First-principles data

We ran r2SCAN with semicore states on an O atom (bonded to 2 Ga and 1 Zn at 1.83 to 1.94 Å) in low-density amorphous InGaZnO4 (5.53 g/cm³) (defect-free, melt-quenched sample 1) (remark: such values missed their lab check; a learned potential made the glass) and found that its quadrupole coupling C_Q of ¹⁷O is 5.01 MHz.
We ran PBEsol on r2SCAN geometries on interstitial Na in amorphous MgAl2O4 (electron chemical potential at midgap) (remark: not checked against measurements; a learned potential made the glass) and found that its most stable charge state is 1 e.
We ran RPBE//r2SCAN+rVV10 on the reaction 1/2 H2(g) → H(surface) on H-covered Ni(111) at a coverage of 14.4 H atoms/nm², starting from the clean surface (in-plane supercell area: 0.62 nm2) (remark: r2SCAN+rVV10 missed its lab check; its electronic state is in doubt) and found that its mean reaction energy (from zero up to this coverage) is -0.33 eV and its mean reaction energy (from 9.6 per nm² up to this coverage) is -0.22 eV.
We ran transition-state theory on rev-vdW-DF2//r2SCAN+rVV10 on the reaction [CHO2]* + HfCp(NMe2)3 → NMe2* + [CHO2]Hf(C5H5)(NMe2)2* (HfCp(NMe2)3 = (cyclopentadienyl)tris(dimethylamido)hafnium) at a full inhibitor layer of HCOOH (bound by HCOOH → CHO2* + ½ H2; 7.4 per nm²), less one molecule per cell, on clean W(110) (in-plane cell area 1.48 nm², pressure of the gas 10 Pa) (remark: not checked against measurements; an unconfirmed saddle; with estimated vibrations) and found that its log10 of the net rate per site in s⁻¹, ignoring competing reactions (150 °C) is -29.4, its log10 of the net rate per site in s⁻¹, ignoring competing reactions (250 °C) is -25.1 and its log10 of the net rate per site in s⁻¹, ignoring competing reactions (350 °C) is -22.2.
We ran r2SCAN+rVV10 on XeF2 adsorbed on bare Rh(111) (coverage 1.01 per nm², reacted: split into Xe (on Rh) and 2 × F (on Rh), 2 Xe-F bonds opened) and found that its shortest bond from adsorbate Xe to surface Rh is 2.94 Å and its shortest bond from adsorbate F to surface Rh is 2.21 Å.
When O absorbed interstitially just under the (111) surface of Cu (2.0 O/nm², most stable site at depth ≤ 2.15 Å) is calculated with r2SCAN+rVV10 on rescaled rev-vdW-DF2 geometries (remark: the same calculation in rev-vdW-DF2 missed its lab check on pure metals), the absorption energy (O taken from gaseous H2O minus H2, negative if exothermic) is 2.10 eV and the energy relative to O on the surface is 1.51 eV.
We ran r2SCAN ΔSCF on a hydroxyl's O at an O vacancy holding two H (charge +2) in non-crystalline In–Ga–Zn oxide with [In]:[Ga]:[Zn] = 1:2:1 (remark: a learned potential made the glass; some sites include a lasting rearrangement of the glass) and found that its scatter (1σ) of the core-level O 1s binding-energy shift (over 4 sites) is 0.51 eV.
When bismuth vacancy in free-standing single-layer BiOCl is calculated with dielectric-dependent range-separated hybrid r2SCAN (remark: such values missed their lab check), the transition level above valence band (-1/-2) is 2.17 eV, the transition level below conduction band (-1/-2) is 2.76 eV and the transition level relative to the vacuum level (-1/-2) is -6.64 eV.
When Ge on Se's site in 2H-WSe2 [P63/mmc] is calculated with HSE, the emission width at 300 K (electron capture at charge 0) is 0.31 eV.
We ran LC-ωPBE-D3(BJ)/SMD//B3LYP-D4 with no outer waters on the aqueous conversion of [Ti(C5H7O2)(OH)3(H2O)] (distorted octahedral, singlet, ligand bound by 2 carbonyl O) to [Ti(C5H7O2)(OH)3] (trigonal bipyramidal, singlet, ligand bound by 2 carbonyl O) (balanced by liquid water; ligand, in any protonation state: acetylacetonate) (remark: not checked against measurements) and found that its standard Gibbs energy change at 25 °C is 1.4 kJ/mol.
We ran transition-state theory on HSE06-D3(BJ)//r2SCAN+rVV10 on the reaction HfCl4 → HfCl3* + Cl* (dissociative adsorption) on bare α-quartz SiO2(0001), closed by siloxane bridges (1.44 nm² simulation cell) (remark: r2SCAN+rVV10 missed its lab check on barriers; a lower path may exist; may be largely strain; the saddle may be that of another motion) and found that its log10 of the rate constant of crossing the barrier in s⁻¹ (from the adsorbed state, 300 °C) is -23.1 and its log10 of the rate constant of crossing the barrier in s⁻¹ (from the adsorbed state, 400 °C) is -17.9.
We ran r2SCAN ΔSCF on HSE06 geometries on an O atom (bonded to 2 Si at 1.63 to 1.64 Å with an angle of 138°; 3.4 Å from the defect's centre; 0.1 Å into the Si from the interface) at a Si dangling bond (backed by three Si, a centre of the Pb family) (charge -1; 1.1 Å into the Si from the interface) in a stack of SiO2 on (001) silicon (model 4) (remark: atoms' shifts narrowly missed their lab check; one small model of the interface; includes this model's interface dipole) and found that its core-level O 1s binding-energy shift (relative to the mean line inside the amorphous SiO2 without the defect) is -1.79 eV.
We ran harmonic transition-state theory on r2SCAN+rVV10//rev-vdW-DF2 on the reaction cymene* → cyclo[C(CH(CH2)(CH3))CHCHC(CH3)CHCH]* + H* on Ru(10-15) (cymene: p-cymene) (remark: the same calculation in rev-vdW-DF2 missed its lab check on barriers) and found that its log10 of the forward rate constant in s⁻¹ (200 °C) is 9.2, its log10 of the forward rate constant in s⁻¹ (300 °C) is 9.9, its log10 of the forward rate constant in s⁻¹ (400 °C) is 10.4, its log10 of the backward rate constant in s⁻¹ (300 °C, per site at unit coverages) is 5.0 and its log10 of the reaction probability per collision from the gas (300 °C) is 0.0.
We ran ωB97M-V//ωB97X-D3(BJ) on gaseous TeI2 (name: tellurium diiodide) (remark: not checked against measurements; probably a little low, as the bonds to iodine come out too short) and found that its vertical electron affinity is 1.29 eV and its anion vertical detachment energy is 3.52 eV.
We ran r2SCAN+rVV10 on the band of the symmetric Si-H stretch of SiH3 bonded to Si (one mode per cell) at the reacting site before the step Si2H5* → SiH* + SiH4(g) (at two bonded surface atoms (Si-Si2H5 and Si-H)) on otherwise H-covered Si(110) (1.3 nm² cell) (remark: not checked against measurements; this method's intensities are noisy on Si and Ge, and weak ones by twofold or more) and found that its infrared intensity (per cell, field normal to the surface) is 34 km/mol.
We ran rev-vdW-DF2//r2SCAN+rVV10 on the reaction Co(OCH3)2* → Co vacancy + Co(OCH3)2(g) at a top Co atom (originally bonded to 5 Cl) on CoCl2(10-14) (1.49 nm² cell) (remark: not checked against measurements) and found that its desorption energy of the etch product is 2.60 eV.
We ran PBEsol ΔSCF on r2SCAN+rVV10 geometries on a Mg atom (bonded to 7 C, and to N of the surface) of intact adsorbed MgCp2 on NH2- and NH-covered beta-phase Si3N4(0001) (6.0 and 6.0 per nm², respectively) (coverage 0.67 × 10¹⁴ cm⁻²) (remark: its lab check passed, but had no case like this; partly dissociated, with a bond stretched by over 18%; its calibration, in a metal, may not carry over) and found that its core-level Mg 2p3/2 binding energy (from the vacuum level of the adsorbate-free surface, calibrated to one measured line) is 54.51 eV.
We ran HSE on O vacancy in amorphous In–Ga–Zn–O with a cation ratio In:Ga:Zn of 3:1:2 (mean across samples) (remark: a learned potential made the glass; not checked against measurements; the RPA puts such levels lower in energy; some of its traps are shallow in r2SCAN, and may ionise in a larger cell) and found that its transition level below conduction band (+2/0, between each charge's most stable site) is -0.42 eV.
We ran LAK + Boltzmann transport with a constant mean free path on LaSn [Cmcm] (r2SCAN structure, axes c < a < b) (remark: the same calculation in r2SCAN missed its lab check; so anisotropic that a polycrystal's value can lie far from the mean) and found that its apparent carrier density from the size of the mean Hall coefficient at 295 K is 1.70 ×10²² cm⁻³ and its Hall mobility at 295 K per nm of mean free path is 1.56 cm²/(V s).
When the gas-phase addition VOCl3 + SiH4 → V(SiH3)(OH)Cl3 is calculated with CCSD(T)//ωB97X-D3(BJ) (remark: not checked against measurements; a large T1 diagnostic; its basis overbinds saddles with such heavy atoms, so the barrier is probably too low), the activation enthalpy at 298 K (from separated reactants, singlet path) is 165.0 kJ/mol.
When a freestanding HfO2 membrane with (101) faces and 12 cation layers, derived from the polar oIII polymorph (Pca2_1) (polar along c, both faces bare) is calculated with r2SCAN+rVV10 (remark: not checked against measurements; it may have no barrier to the lower form; only metastable), the effective coordination number in cation layer 1 (counted from the polarization's positive face) is 5.3, the effective coordination number in cation layer 2 (counted from the polarization's positive face) is 6.6, the effective coordination number in cation layer 3 (counted from the polarization's positive face) is 6.7, the effective coordination number in cation layer 4 (counted from the polarization's positive face) is 6.6, the effective coordination number in cation layer 5 (counted from the polarization's positive face) is 6.6 and the effective coordination number in cation layer 6 (counted from the polarization's positive face) is 6.5.
We ran r2SCAN on r2SCAN+rVV10 geometries on one CO2 molecule in a-SiBCN containing 8 at.% H (Si28B24N54C8H10 cell) (most stable location in one simulation box, center-to-nearest-atom distance in undisturbed glass: 2.78 Å, shortest contact: O···H 2.20 Å) (remark: not checked against measurements; the glass is a bond-switching model; for the intact gas, which may also react with the glass) and found that its solution energy (from the free gas, negative if bound) is -0.20 eV.
When an interstitial H atom near the interface of a Si4O5N2 layer on Si(001) (bonded to 1 N (charge +1) or 1 Si (charge -1), 0.9 Å into Si from interface 1) is calculated with HISS (remark: one site in one model; its depth differs with its charge; the same calculation in HSE06 missed its lab check), the transition level above valence band of Si (+1/-1) is 1.26 eV.
We ran r2SCAN + one-dimensional multiphonon theory with HSE06 coupling on a Mo-on-Zr substitution (Mo_Zr) in baddeleyite (zirconia) (μ_tot(q = +1) = 1 μB, μ_tot(q = 0) = 2 μB) (remark: from an extrapolated curve; other routes probably dominate; such values missed their lab check badly, and real capture can be far faster) and found that its direct multiphonon capture cross-section at 300 K (electron capture at charge +1) is 6.6e-18 cm².
When an O atom (bonded to 2 In and 1 Ga; 3.44 Å from the defect) at an O vacancy (charge 0; the missing O was bonded to 2 In and 1 Ga; nearest metals Ga at 1.6 Å, In at 2.2 Å, In at 2.6 Å, Ga at 3.0 Å and In at 3.6 Å) in a-InGaO (In:Ga = 3:1) is calculated with r²SCAN (remark: not checked against measurements; a learned potential made the glass; with the core hole its sign may differ), the initial-state O 1s binding-energy shift (relative to its element's mean in the defect-free film) is 0.18 eV and the initial-state O 1s binding-energy shift (relative to the same atom without the defect) is -0.02 eV.
When Al(CH3CH(CH2)CH3)(acac)* decomposition to Al(CH3CH(CH2)CH3)* + acac* over Al3Sc(111) (Al/Sc-terminated) (acac: acetylacetonate) is calculated with harmonic transition-state theory on rev-vdW-DF2 (remark: this method missed its lab check on barriers; DFT didn't follow the whole path), the log10 of the forward rate constant in s⁻¹ (200 °C) is 7.5, the log10 of the forward rate constant in s⁻¹ (300 °C) is 8.5, the log10 of the forward rate constant in s⁻¹ (400 °C) is 9.1 and the log10 of the backward rate constant in s⁻¹ (300 °C, per site at unit coverages) is 8.5.
When an adatom of Hf on free-standing monolayer 2H-WS2 is calculated with HSE (remark: the same atoms are lower as another defect; such values missed their lab check), the transition level above valence band (+1/0) is 1.60 eV, the transition level below conduction band (+1/0) is 0.76 eV, the transition level relative to the vacuum level (+1/0) is -4.51 eV, the transition level above valence band (0/-1) is 2.41 eV, the transition level below conduction band (0/-1) is -0.04 eV and the transition level relative to the vacuum level (0/-1) is -3.71 eV.
We ran DD-PBE0 on amorphous indium gallium oxide (In:Ga = 1:1 in atomic ratio) with interstitial hydrogen (Δμ = 0 relative to ½H2, EF = CBM, sample 4 with 180 atoms) (remark: a learned potential made the glass; not checked against measurements; includes a lasting rearrangement of the glass) and found that its formation energy at the most stable site (charge -1, as a hydroxyl beside two trapped electrons) is -0.99 eV.
We ran ωB97M-V//ωB97X-D3(BJ) on gaseous Co(C2H4)2 (name: bis(ethylene)cobalt) (remark: spin-contaminated) and found that its Co 3d share of the orbital emptied by vertical ionization is 80 %, its Co 4s share of the orbital emptied by vertical ionization is 15 %, its C 2p share of the orbital emptied by vertical ionization is 4 % and its root-mean-square radius of the orbital emptied by vertical ionization is 1.1 Å.
We ran HSE on AgCsCl3 [I4/mmm, no. 139] (structure optimized with r2SCAN) (remark: without dispersion, so weakly bound layers or chains may lie too far apart) and found that its mean Fermi velocity is 5.62 ×10⁵ m/s.
When H⁻ production by DEA to gas-phase SnH2(AsH3) with SnH(AsH3) as the neutral fragment is calculated with CCSD(T)//ωB97X-D3(BJ) (remark: not checked against measurements), the thermochemical threshold energy at 0 K is 1.96 eV.
We ran r2SCAN on rescaled PBEsol geometries on a free-standing 2.97 nm thick (0001) film of Co [P63/mmc] (15 atomic layers, 300 K, current along [11-20]) (remark: not checked against measurements) and found that its ballistic conductance per width (Fermi level shifted by -0.2 eV) is 38.1 G₀/nm, its ballistic conductance per width (Fermi level shifted by -0.1 eV) is 39.0 G₀/nm, its ballistic conductance per width (Fermi level shifted by +0.1 eV) is 41.2 G₀/nm and its ballistic conductance per width (Fermi level shifted by +0.2 eV) is 43.4 G₀/nm.